According to HISS, an O vacancy near the interface of SiO₂ on both polar faces of 4H-SiC (C-face (0001̄) 4H-SiC/a-SiO₂ interface 2, site 5.3 Å into the SiO₂, bonded to 2 Si) (remark: one site in one model; the same calculation in HSE06 missed its lab check) has an ε(+2/0) − E_VBM, 4H-SiC of 0.86 eV.